DFT results

Ga2Te3Se2 in C2/m was studied in r²SCAN+D3(BJ) (remark: doubtful), where its ν_VRH equals 0.205.

Within r²SCAN-L, PbAlO3 in Pm-3m is found to have a mean atomic volume of 10.9 Å^3/atom.